* BaMgGaSn2 (space group I-4m2), (100) facet, slab thickness = 4.7 Å: MS0 electron work function 3.2 eV
* La3Rh2Pt7 (space group C2/m), neutral Xe_i center, 36-atom supercell: DFT (PBEsol) density of states within about 0.4 eV of the Fermi energy 0.738 states/eV per atom
* Pt5Se2S2 (space group Pc): hybrid DFT (HSE06) (remark: doubtful: it includes the strain energy of another functional's geometry) E_mix (ref. Pt5Se4 and Pt5S4, both P21/c) 5.921 meV per atom
* Bi3SbS6 (space group Cmc21), (110) facet, slab thickness = 8.5 Å: WC calculated lowest direct band-gap energy E_dir 1.535 eV
* Ir2AuSi2 (space group I4/mmm), Sb substituting for Si, 1 in 18: DFT (r2SCAN) unit cell dimension a 3.696 Å, c-axis length 11.38 Å, average nearest-neighbor distance at the 8-coordinate dopant site 2.605 Å, relative change in volume per atom 1.519 %
* Ta3Ir3RuAl (space group I4/mmm): TM (remark: doubtful) E_mix (ref. Ta3Ru4Al and Ta3Ir4Al, both P4/mmm) 26.85 meV per atom
* Ge3Si2C (space group P3m1), neutral C_Ge center (next to 3 Ge and 1 Si), pure-element reservoirs, 24-atom supercell: PET-OMAD-S (machine-learned potential) defect formation energy 0.7 eV
* InAuNiSn (space group C2/m), (010) facet, slab thickness = 4.1 Å: DFT (PBEsol) surface energy per unit area 1.0 J/m^2
* FeCo3Pd2 (space group P3m1), (11-20) surface, 5.2 Å film: DFT-LDA density of states within about 0.2 eV of the Fermi energy 1.045 states/eV per atom, spin polarisation in the vicinity of the Fermi level -75.85 %, largest local magnetic moment (spin contribution) 3.027 μ_B
* ZnB2C8N8 (space group P-3m1), two-dimensional crystal, 1 ML: SCAN+rVV10 EA 4.4 eV
* Cd2OSe (space group Pnma), (100) facet, slab thickness = 9.0 Å: DFT (r2SCAN) average nearest-neighbor distance 2.277 Å, slab thickness between the outermost nuclei 7.060 Å, closest atom–atom distance 2.072 Å
* Y7LuAsP3Te4 (space group C2/m), distant pair: hybrid DFT (HSE06) density of states within about 0.4 eV of the Fermi energy 0.305 states/eV per atom
* Pt4Ni4Ge5Si3 (space group Cm), Co_Ni center (next to 3 Ge and 3 Si), substituted fraction x = 1/8: DFT (r2SCAN) energy of substitution 0.1 eV
* Pb2Sn2Te3S (space group P4/mmm): DFT (r2SCAN) (remark: doubtful: the cell and its end members may not have kept one structure) E_mix (ref. PbSnS2 and PbSnTe2, both P4/mmm) 68.15 meV per atom
* NiPo (space group P63/mmc), neutral Vac_Po center, 32-atom supercell: hybrid DFT (HSE06) density of states within about 0.4 eV of the Fermi energy 0.453 states/eV per atom
* Co8In (space group I4/mmm), (001) facet, slab thickness = 3.6 Å: MACE-MPA-0 (machine-learned potential) surface energy per unit area 2.1 J/m^2
* HfMoCr4 (space group F-43m), Zr_Hf center, substituted fraction x = 1/4: hybrid DFT (HSE06) density of states within about 0.4 eV of the Fermi energy 0.624 states/eV per atom
* Ca3Ir2B (space group C2/c), neutral Vac_Ca center (3-fold site), pure-element reservoirs, 24-atom supercell: DFT-LDA (remark: doubtful: it includes the strain energy of another functional's geometry) defect formation energy 3.0 eV
* PtBiSe (space group Pmn21): DFT (PBEsol) calculated band gap 0.0 eV [expt.: PtBiSe (pyrite type): band gap = 0 eV (a metal, no gap)]
* Y4ZnAl, (101)-oriented slab, thickness ≈ 10 Å: DFT (r2SCAN) density of states within about 0.2 eV of the Fermi energy 1.192 states/eV per atom
* Ti4C2GeSn (space group P-6m2): PET-OMat-S (machine-learned potential) ΔHf -0.8 eV atom⁻¹
* Sc4Mn4Pb3Si (space group I4mm): DFT (r2SCAN) Poisson's ratio (Voigt–Reuss–Hill average) 0.241, longitudinal wave speed cL in a polycrystal 4.519 km/s, S-wave velocity of the polycrystalline material 2.639 km/s, Debye temperature ΘD from the average sound velocity 317.0 K
* V2Pt2S3Se5 (space group P1), Sb substituting for V (next to 3 S and 3 Se), 1 in 4: r2SCAN+rVV10 total spin magnetic moment of the cell 3.989 μ_B, largest local magnetic moment (spin contribution) 1.658 μ_B
* Zr5AlPb2 (space group I4/mcm): hybrid DFT (HSE06) (remark: doubtful: it includes the strain energy of another functional's geometry) ΔHf -0.4 eV atom⁻¹
* NbRuGe (space group P-6m2), (11-20) facet, slab thickness = 6.4 Å: r2SCAN+D3(BJ)+SOC density of states within about 0.2 eV of the Fermi energy 0.888 states/eV per atom
* CePtSi (space group I41md), (100) facet, slab thickness = 10.2 Å: DFT (PBEsol) surface energy per unit area 1.6 J/m^2
* FeRh2In (space group Fm-3m), (110) facet, slab thickness = 6.5 Å: hybrid DFT (HSE06) density of states within about 0.2 eV of the Fermi energy 0.361 states/eV per atom, spin polarisation in the vicinity of the Fermi level -29.31 %, largest local magnetic moment (spin contribution) 3.724 μ_B
* Ni6In2SnSb (space group P-6m2), neutral Sb_In center, pure-element reservoirs, 30-atom supercell: vdW-DF2 defect formation energy -0.2 eV
* IrAl3 (space group Pnma), Si_Al center (site 1 of 2), substituted fraction x = 1/24: MACE-MPA-0 (machine-learned potential) energy of substitution 0.6 eV
* FePt4Pd4 (space group I4/mmm), (100) facet, slab thickness = 8.2 Å: DFT (r2SCAN) electron work function 4.9 eV
* Sr4MgZn3 (space group Pmm2), Zr substituting for Sr (next to 7 Zn), 1 in 16: PET-OMat-S (machine-learned potential) energy of substitution 1.4 eV
* Ca3IrSn3 (space group P-1), neutral N interstitial, 28-atom cell: hybrid DFT (HSE06) density of states within about 0.4 eV of the Fermi energy 0.339 states/eV per atom